DFT results

Within vdW-DF-C09, a neutral O monovacancy (4-fold site) in monoclinic LaTaO4 (lanthanum tantalate) (C2/c, no. 15) (supercell of 24 atoms) is found to have a theoretical largest gap near EF of 2.473 eV and a theoretical energy separation between the highest filled and lowest empty states of 1.138 eV.
Cu substituting for Mg in MgCdSSe (P3m1) (1 in 9) was studied in PBEsol+D3(BJ), where its theoretical largest gap near EF equals 1.375 eV and its theoretical energy separation between the highest filled and lowest empty states equals 0.000 eV.
A (11-20) slab of rhombohedral K4ZnPAs (R3m, no. 160) (14.1-Å-thick slab) was studied in PW91 (remark: doubtful: it includes the strain energy of another functional's geometry), where its γ_surf equals 0.36 J/m².
Ce on the La site in α-lanthanum dicarbide (1 of 8 replaced) was studied in LAK (remark: doubtful), where its mean density of states in a window of roughly ±0.4 eV centred on EF equals 0.577 states/eV per atom.
The (11-20) surface of In2AsSb (P3m1) (6.7 Å film) was studied in PET-OMat-S+D3(BJ) (machine-learned potential), where its γ_surf equals 0.53 J/m².
rhombohedral Nb2WMo2 (R-3m, no. 166) was studied in r2SCAN+rVV10 (remark: doubtful: it includes the strain energy of another functional's geometry), where its formation energy equals -0.09 eV/atom.
Within SevenNet-0 (machine-learned potential), a neutral O monovacancy (site 1 of 4) in orthorhombic Sn2GeSiO8 (Cmm2, no. 35) (supercell size: 24 atoms, reference: pure elements) is found to have a formation enthalpy of 3.93 eV.
A (100) slab of tetragonal Al3PAs2 (I-4m2, no. 119) (7.9-Å-thick slab) was studied in HSE06@PBE, where its conduction band minimum below the vacuum level equals 4.00 eV.
When In (I4/mmm) is measured, the mean surface energy is 0.63 J/m² (generally measured just below melting point). A (10-10) slab of hexagonal In (indium) (P6_3/mmc, no. 194) (14.5-Å-thick slab) was studied in PBE+D3, where its γ_surf equals 0.47 J/m².
The (110) surface of VTaC2 (P4/mmm) (6.5 Å film) was studied in r2SCAN, where its mean density of states in a window of roughly ±0.2 eV centred on EF equals 0.620 states/eV per atom.
Measurements on bulk CdS (β, zincblende, F-43m) find a band gap of 2.5 eV. A (110) slab of hawleyite (cadmium sulfide) (6.3-Å-thick slab) was studied in PBE+D3(BJ), where its theoretical min. direct gap equals 1.726 eV.
A sheet of HfTaTe4 (P2/m) (2 layers) was studied in PBEsol, where its work function equals 4.56 eV.